Simulation summary

r2SCAN run on ordered Hf₀.₂Zr₀.₈N (No. 87) finished: r²SCAN adsorption energy of F = -2.642 eV
r2SCAN run on TiWCu (P4/nmm), (001) surface finished: r²SCAN adsorption energy of F = -2.711 eV
r2SCAN run on TiNiIr₂(111) surface (No. 123) finished: r²SCAN adsorption energy of F = -1.276 eV
r2SCAN run on MnPt4Cu3 (R-3m), (0001) surface finished: r²SCAN adsorption energy of F = -0.91 eV
r2SCAN run on Ti₂InN MAX phase(0001) surface, slab: large finished: r²SCAN adsorption energy of F = -3.013 eV
r2SCAN run on HfIrGe (No. 62) finished: r²SCAN adsorption energy of F = -1.816 eV
r2SCAN run on TiNbOs (Cmcm), (131) surface finished: r²SCAN adsorption energy of F = -2.375 eV
r2SCAN run on α-Ta2C (P-3m1), (0001) surface, slab: large finished: r²SCAN adsorption energy of F = -2.088 eV
r2SCAN run on Zr6NiGa2 (P-62m), (11-20) surface finished: r²SCAN adsorption energy of F = -2.991 eV
r2SCAN run on Hf₂ZnN (No. 194), slab: large (remark: −2.87 eV on another face) finished: r²SCAN adsorption energy of F = -3.082 eV
r2SCAN run on Pt₅ZnAl₂(221) surface (No. 65) finished: r²SCAN adsorption energy of F = -1.075 eV
r2SCAN run on AcAl₃(101̄0) surface (No. 194) finished: r²SCAN adsorption energy of F = -2.617 eV
r2SCAN run on Ni₂TiO₄(100) surface (No. 227) finished: r²SCAN adsorption energy of F = -0.116 eV
r2SCAN run on ThPSe (P4/nmm), (001) surface finished: r²SCAN adsorption energy of F = -1.13 eV
r2SCAN run on DyNb₂Ga₄(110) surface (No. 139), slab: large finished: r²SCAN adsorption energy of F = -1.758 eV
r2SCAN run on TiTa2Mo (F-43m), (110) surface, slab: large finished: r²SCAN adsorption energy of F = -2.297 eV